According to r2SCAN+rVV10, Pb3HfO8 (space group P2) has a magnetization M of 0.00 μB/atom.

At the DFT-r2SCAN level, Dy4O5Se (space group P-3m1, #164) (remark: 4f moments left out) shows a magnetization M of 0.00 μB/atom.

According to DFT-r2SCAN, Mg5RhPd5Pb (space group P4/nmm) has a magnetization M of 0.00 μB/atom.

According to r2SCAN+rVV10, NaSrSbSe3 (space group P1) has a magnetization M of 0.00 μB/atom.